Simulation summary

PBE gives the (100) facet of yttrium scandium nitride Y2Sc3N5 (space group C2/m, No. 12) (4.8 Å film) a mean distance to the nearest neighbour of 2.072 Å, a distance between the film's outermost nuclei of 3.388 Å and a shortest distance between two atoms of 2.040 Å.
PBEsol predicts that an O_{N} center (site 4 of 8) in Ge3Si3N8 (space group Pm, No. 6) (6.25% O) has a lattice constant a of 7.876 Å, a lattice constant b of 2.988 Å, a lattice constant c of 8.019 Å, a mean distance from the doped site to its 3 nearest neighbours of 1.889 Å and a change in volume per atom of 1.974 %.
PBEsol gives the (010) facet of titanium tantalum germanide TiTaGe2 (space group Amm2, No. 38) (9.0 Å film) a mean distance to the nearest neighbour of 2.631 Å, a distance between the film's outermost nuclei of 7.291 Å and a shortest distance between two atoms of 2.582 Å.
vdW-DF predicts that a neutral V_{S} center in CuInSSe (space group R3m, No. 160) (28-atom cell, from the pure elements) (remark: doubtful: it includes the strain energy of another functional's geometry) has a formation energy of 1.00 eV.